DFT results

With r2SCAN, we obtain for Ta6InSb in Pm-3, cubic a net moment of 0.00 μB/atom.